DFT results

According to DFT-PBEsol, La2Zn6SiGe (Amm2) has a calculated energy band gap of 0.0 eV.
According to MACE-MPA-0 (machine-learned potential), the (100) surface of As5GaIn4 (I-4) (9.5 Å thick film) has an E_surf of 0.7 J/m2.
At the DFT (LDA) level, SnF3 (Fm-3m) shows a calculated Eg^dir of 3.630 eV.
According to DFT (LDA), Co6Ge2Si (P-62m) has an average DOS within approximately ±0.4 eV of the Fermi level of 1.346 states/eV per atom, a spin polarisation of the electronic states near the Fermi level of -48.57 % and a largest atomic spin magnetic moment of 0.864 Bohr magnetons.